DFT results

monoclinic barium platinum phosphide BaPt$_{2}$P$_{3}$ (#14) (T = 300 K) was studied in r²SCAN, where its 50% thermal conductivity accumulation frequency equals 42 cm^-1 and its 90% thermal conductivity accumulation frequency equals 143 cm^-1. Ni(VO)2(PO4)2·4H2O (I4/m) (at 300 K) was studied in r2SCAN+U, where its 50% thermal conductivity accumulation frequency equals 67 cm^-1 and its 90% thermal conductivity accumulation frequency equals 291 cm^-1. tetragonal Ca$_{2}$F$_{2}$Te (#139) (T = 300 K) was studied in r²SCAN, where its 50% thermal conductivity accumulation frequency equals 67 cm^-1 and its 90% thermal conductivity accumulation frequency equals 264 cm^-1. hexagonal barium platinum zirconium oxide Ba$_{3}$Pt$_{2}$ZrO$_{9}$ (#194) (T = 600 K) was studied in r²SCAN, where its 50% thermal conductivity accumulation frequency equals 57 cm^-1 and its 90% thermal conductivity accumulation frequency equals 296 cm^-1. orthorhombic GeOSSr (#57) (T = 600 K) was studied in r²SCAN, where its 50% thermal conductivity accumulation frequency equals 49 cm^-1 and its 90% thermal conductivity accumulation frequency equals 135 cm^-1. Within r2SCAN+U, Fe2PdO5 (C2/c) (at 300 K) is found to have a 50% thermal conductivity accumulation frequency of 73 cm^-1 and a 90% thermal conductivity accumulation frequency of 207 cm^-1. Within r2SCAN+rVV10, Ba3CaS4 (Cmmm) (at 300 K) is found to have a 50% thermal conductivity accumulation frequency of 37 cm^-1 and a 90% thermal conductivity accumulation frequency of 96 cm^-1. Within r2SCAN+rVV10, tetragonal Ag$_{2}$HgSiTe$_{4}$ (#121) (T = 300 K) is found to have a 50% thermal conductivity accumulation frequency of 22 cm^-1 and a 90% thermal conductivity accumulation frequency of 77 cm^-1.